Computed values

BaSrCa2Te4 (P2/m), (10-1) surface, ending in BaCaTe2 over Te, from the bulk band edges / hybrid DFT (HSE06) / electron affinity 2.4 eV